First-principles data

| crystal | symmetry | system | theory | remark | result |
|---|---|---|---|---|---|
| clean Ru(0001) | - | band of the symmetric Mo-O stretch of O bonded to Mo and Ru (one mode per cell) at the reacting site before the step MoO2Cl* → MoO2* + Cl* (earlier: MoO2Cl2 dissociates at its bond to Cl), cell area 1.0 nm² | r2SCAN+rVV10 | such values missed their lab check in r2SCAN+rVV10 | harmonic wavenumber 787 cm-1 |
| clean Rh(111) | - | band of the in-plane vibration of H bonded to three Rh (the higher in wavenumber of 2 such; 2 modes per cell) at the reacting site after the step H2 → H* + H* (H2 dissociates at a bond to H), cell area 1.0 nm² | r2SCAN+rVV10 | such values missed their lab check in r2SCAN+rVV10; the product may have lower forms | harmonic wavenumber (intensity-weighted mean) 825 cm-1; harmonic wavenumber with D in place of H 583 cm-1 |
| 4H-SiC(0001), with one OH on each top Si atom | - | band of the torsion of OH bonded to Si (mixed with the motion of the slab's own bonds; 2 modes per cell) at the reacting site before the step O-H* + MoO2Cl2 → O-MoO2Cl* + HCl, 1.0 nm² cell | PBEsol | an idealized termination; less sure, as it couples to atoms that were held | harmonic wavenumber (intensity-weighted mean) 631 cm-1 |
| uncovered GaN(10-10) | - | band of the antisymmetric C-H stretch of CH3 bonded to N (the 2nd highest in wavenumber of 3 such; 12 modes per cell) at the reacting site after the step Hf(NMe2)4 → Hf(NMe2)3* + NMe2*, cell area 1.0 nm² | PBEsol | the product may have lower forms | harmonic wavenumber (intensity-weighted mean) 2934 cm-1 |
| hydroxylated (-111) surface of monoclinic HfO2 with 2.3 terminal OH/nm² and 2.3 bridging OH/nm² | - | band of the skeletal bend at C bonded to C and two O (mixed with the skeletal bend at C bonded to C and three F; one mode per cell) at the reacting site after the step OH* + CF3COOH → O2CCF3* + H2O, cell area 1.3 nm² | r2SCAN+rVV10 | such values missed their lab check in r2SCAN+rVV10; the product may have lower forms | harmonic wavenumber 800 cm-1; harmonic wavenumber with D in place of H 798 cm-1 |
| alpha-quartz SiO2 | - | S_O-V_Si, charge 0, C1 symmetry, local vibrational mode: the 2nd highest of 2, mostly of atoms other than the defect's S, in a phonon gap | RPBE at r2SCAN's lattice | its lab check passed, but had no case like this; the defect's name may not fit its relaxed structure | harmonic wavenumber 870 cm-1 |
| c-In2O3 | - | Mo_In-N_O, charge +1, C1 symmetry, local vibrational mode: the 2nd highest of 2, in a phonon gap | HSE06 at r2SCAN's lattice | its lab check passed, but had no case like this; may lie within the host's longitudinal optical band | harmonic wavenumber 271 cm-1 |
| hydrogen-terminated silicon (100)-(2×1) with one hydrogen atom at each end of every dimer | - | band of the antisymmetric N-C stretch of CH3 bonded to N (2 modes per cell) at the reacting site after the step Si-H* + HfCp(NMe2)3 → Si-Hf(C5H5)(NMe2)2* + HNMe2, cell area 1.2 nm² | PBEsol | the product may have lower forms | harmonic wavenumber (intensity-weighted mean) 1172 cm-1 |
| Ge(111):H with one H on every atop site | - | band of the bend of GeH bonded to three Ge (10 modes per cell) at the reacting site before the step Ge-H* + Hf(NMe2)4 → Ge-Hf(NMe2)3* + HNMe2, cell area 1.2 nm² | PBEsol | - | harmonic wavenumber (intensity-weighted mean) 541 cm-1 |
| wurtzite AlN | - | point defect Al_i, charge +3, Cs symmetry, local vibrational mode: the 2nd highest of 2, mostly of atoms other than the defect's Al, in a phonon gap | HSE06 at r2SCAN's lattice | its lab check passed, but had no case like this | harmonic wavenumber 600 cm-1 |
| β-Ga2O3 | C2/m | Ca on Ga's site next to Si on Ga's site, charge 0, at a 6-fold site of Ga and a 4-fold site of Ga, C1 symmetry, local vibrational mode: the 2nd highest of 4 | PBEsol at r2SCAN's lattice | its lab check passed, but had no case like this | harmonic wavenumber 873 cm-1 |
| clean Ir(111) | - | band of the umbrella of CH3 bonded to N (mixed with the antisymmetric deformation of CH3 bonded to N; 7 modes per cell) at the reacting site after the step Ti(NMe2)4 → Ti(NMe2)3* + NMe2*, cell area 1.0 nm² | rev-vdW-DF2 | such values missed their lab check in r2SCAN+rVV10; the product may have lower forms | harmonic wavenumber (intensity-weighted mean) 1384 cm-1 |
| clean Mo(110) | - | band of the antisymmetric Mo-N stretch of N bonded to two C and two Mo (mixed with the skeletal bend at N bonded to two C and two Mo; one mode per cell) at the reacting site before the step NMe2* → MeN=CH2* + H* (earlier: NMe2 is adsorbed alone), cell area 1.1 nm² | r2SCAN+rVV10 | such values missed their lab check in r2SCAN+rVV10 | harmonic wavenumber 397 cm-1; harmonic wavenumber with D in place of H 359 cm-1 |
| amorphous InGaZnO4 surface model (OH coverage = 6.9 nm⁻²) | - | band of the Si-H stretch of SiH2 bonded to two O (the higher in wavenumber of 2 such; one mode per cell) at the reacting site after the step O-H* + O-SiH2(NHtBu)* → (O)2SiH2* + tBuNH2 (earlier: SiH2(NHtBu)2 binds at O-H and loses NHtBu as tBuNH2), cell area 1.2 nm² | rev-vdW-DF2 | such values missed their lab check in r2SCAN+rVV10; one small patch, and a learned potential made the glass; the product may have lower forms | harmonic wavenumber 2147 cm-1 |
| hydroxylated α-Al2O3(0001) slab bearing 15.3 bridging OH per square nanometer of surface | - | gain peak (mostly the O-H stretch of OH bonded to two Al) in the infrared difference spectrum (after less before, reacting groups only, field normal to the surface, 20 cm-1 line width) of the step O-H* + (O)2HfCl2* → (O)3HfCl* + HCl (earlier: HfCl4 binds at O-H and loses Cl as HCl, then the grafted group loses Cl as HCl to another O-H), cell area 1.4 nm² | r2SCAN+rVV10 | such values missed their lab check in r2SCAN+rVV10; the product may have lower forms | harmonic wavenumber 3828 cm-1 |
| MgO | Fm-3m, cubic | Li_Mg-N_O, charge +3, Cs symmetry, local vibrational mode: the highest of 3 | r2SCAN | its lab check passed, but had no case like this | harmonic wavenumber 1031 cm-1; harmonic wavenumber (¹⁵N in place of ¹⁴N at the defect's N) 1011 cm-1 |